Calculated properties

We ran r2SCAN on C trapped at a vacancy in Ta in P42/mnm (the lowest of the inequivalent Ta sites) (remark: not checked against measurements; includes the vacancy's move to another kind of site) and found that its log10 of the vacancy concentration per host atom required to trap 50% of the C at 100 °C is -4.9, its log10 of the vacancy concentration per host atom required to trap 50% of the C at 400 °C is -2.9 and its log10 of the vacancy concentration per host atom required to trap 50% of the C at 800 °C is -1.9.
We ran PBEsol on rescaled r²SCAN geometries on carbon trapped by the tantalum vacancy in hexagonal TaB₂ (tantalum diboride) in P6/mmm (remark: not checked against measurements; the real crystal is probably full of vacancies, unlike this ideal one) and found that its log10 of the vacancy concentration per host atom required to trap 50% of the C at 100 °C is -18.0, its log10 of the vacancy concentration per host atom required to trap 50% of the C at 400 °C is -10.6 and its log10 of the vacancy concentration per host atom required to trap 50% of the C at 800 °C is -7.1.